DFT results

r2SCAN predicts that the AcPd2B (001) surface (space group Cmcm) has a work function Φ of 1.97 eV. r2SCAN gives Zr6Cu16Al7 (space group Fm-3m) a density ρ of 6.97 g/cm³, a signed distance to the hull of all other phases (positive above) of -35 meV/atom, an energy of cohesion of 4.58 eV/atom and a density of states at the Fermi level of 0.39 per eV per atom.